First-principles data

Within r²SCAN+rVV10, GaAuLa2Se5 (Cmc2_1) is found to have a conduction-band effective mass along a of 0.18 m₀, a m_e*[010] of 0.28 m₀ and a c-axis electron effective mass of 0.31 m₀.

Within r2SCAN meta-GGA, W2CuDyO8 (P-1) is found to have an electron effective mass along a direction 18° from [011] of 1.1 m₀, a m_e* (18° from [001]) of 1.5 m₀ and a CB effective mass m_e* at 6° from the a* direction of 6.2 m₀.

WTaCa2N5 (Cmc2_1) was studied in r2SCAN meta-GGA, where its conduction-band effective mass along a equals 0.64 m₀, its m_e*[010] equals 2.4 m₀ and its c-axis electron effective mass equals 8.0 m₀.

Within r2SCAN meta-GGA, SrEu2(PO4)2 (R-3m) is found to have an in-plane (ab) electron effective mass of 1.9 m₀ and a c-axis electron effective mass of 1.2 m₀.

Within r²SCAN+rVV10, ZnCdK2Cl6 (R-3) is found to have an in-plane (ab) electron effective mass of 0.41 m₀ and a c-axis electron effective mass of 0.35 m₀.

Within r2SCAN meta-GGA, ZrPbO3 (Pba2) is found to have a m_e*[010] of 0.36 m₀, a conduction-band effective mass along a of 0.37 m₀ and a c-axis electron effective mass of 0.43 m₀.

C2H6N4O (P2_1/c) was studied in r²SCAN+rVV10, where its m_e*[010] equals 1.2 m₀, its conduction-band effective mass at 8° from the normal to the (001) plane equals 1.9 m₀ and its electron effective mass in a direction tilted 8 degrees from the a axis equals 13 m₀.

TlAs3O8 (P-3) was studied in r2SCAN meta-GGA, where its in-plane (ab) electron effective mass equals 0.67 m₀ and its c-axis electron effective mass equals 1.8 m₀.